Calculated properties

Formula; Symmetry; Theory; Mean spacing of the layers [Å]
In3GaS4; Cm; PBE+D3(BJ); 7.969
PdTa2S3Se3; Cm; PBE+D3(BJ); 5.922
MoTe2; P21/m; PBE+D3(BJ); 6.627
InVSe4; P2/m; PBE+D3(BJ); 5.612